[HSE06] nitrogen dangling bond with two Ga neighbours and one Al neighbour plus an added H atom, near the interface of Si3N4 grown on the polar faces of Al0.25Ga0.75N, 1.1 Å inside Al0.25Ga0.75N from interface 2, Si3N4/Al0.25Ga0.75N on the (000-1) N face (remark: one site in one model; a lower structure may be missing; not checked against measurements): energy gain on capture of a free H atom (positive if bound) without change of the charge state 0 = 4.87 eV, binding energy of H in the p-type limit (EF at the Al0.25Ga0.75N VBM, free-atom reference, positive if bound) = 4.87 eV, energy gain on capture of a neutral H atom from vacuum (Fermi level at the centre of the Al0.25Ga0.75N gap, positive if exothermic) = 4.60 eV, binding energy with respect to free atomic hydrogen for a Fermi level at the Al0.25Ga0.75N conduction-band edge (positive means favourable) = 2.74 eV
[HISS] Ga vacancy with added H near the interface of Al2O3 on GaN(0001), 0.8 Å inside GaN from interface 1, Al2O3/GaN on the (0001) Ga face (remark: one site in one model; a broken-symmetry spin state; not checked against measurements): energy gain on capture of a free H atom (positive if bound) without change of the charge state 0 = 4.91 eV